First-principles data

monoclinic Ba4IrBr4 in C2/m by r²SCAN+rVV10 => plasma frequency 1.53 eV, rms Fermi velocity 2.94 ×10⁵ m/s, resistivity times mean free path 63.6 ×10⁻¹⁶ Ω m², lowest plasma frequency 0.43 eV, highest plasma frequency 2.54 eV, resistivity times mean free path along best axis 23.1 ×10⁻¹⁶ Ω m²
orthorhombic Y3Pt4Si4 in Immm by r2SCAN meta-GGA => nearest neighbours (Pt–Si) 2.35 Å, nearest neighbours (Si–Si) 2.36 Å, nearest neighbours (Y–Pt) 3.10 Å, nearest neighbours (Y–Si) 3.11 Å
tetragonal TiCuZn2 in P4/mmm by r2SCAN meta-GGA => permittivity at 633 nm (ε1) -0.80, permittivity at 633 nm (ε2) 15
orthorhombic Rb(N2)(N3) in Pmmn by r²SCAN+rVV10 => electron effective mass 4.70 electron masses
trigonal GaSF in P3m1 by r²SCAN+rVV10 => electron density of states mass 0.33 m_e, effective density of conduction states at 300 K 4.8e+18 per cm³, distance to the next conduction band 2.55 eV, hole mass 2.0 m_e, hole density of states mass 3.2 m_e, effective density of valence states at 300 K 1.5e+20 per cm³
tetragonal HfMnRhPt in I-4m2 by r2SCAN meta-GGA => states at the Fermi level per eV per atom of its element (Hf 5d) 0.52, states at the Fermi level per eV per atom of its element (Mn 3d) 0.20, states at the Fermi level per eV per atom of its element (Rh 4d) 0.37, states at the Fermi level per eV per atom of its element (Pt 5d) 0.21
monoclinic Rb2GeTe2Se in C2/m by r²SCAN+rVV10 => field gradient Vzz (Ge) -7.45 ×10²¹ V/m², field gradient's asymmetry (Ge) 0.65, quadrupole coupling size (Ge) 35.3 MHz, highest NQR line (Ge) 5.68 MHz, field gradient Vzz (Se) -35.1 ×10²¹ V/m², field gradient's asymmetry (Se) 0.35
trigonal NaMnPuCl6 in P-31c by r²SCAN+U+rVV10 shifted to the HSE06 gap => refractive index at 589 nm (across c) 1.73, refractive index at 589 nm (along c) 1.69